Formula & Case & Method & Remark & Lowest segregation energy, referenced to a substitutional site in bulk Cu (negative values favour segregation) [eV] \\
\hline
P at the Σ9 (111)/(-1-15)[1-10] asymmetric tilt grain boundary in fcc Cu & one solute atom per 1.00 nm² & r2SCAN & this method missed its lab check & -0.50 \\